Simulation summary

| compound | symmetry | functional | volumetric mass density [g/cc] | decomposition energy ΔEd (compound minus competing phases) [meV/atom] | atomization energy per atom [eV/atom] |
|---|---|---|---|---|---|
| TlSr2RuO6 | P21/c, monoclinic | DFT-r2SCAN | 7.03 | 6 | 4.83 |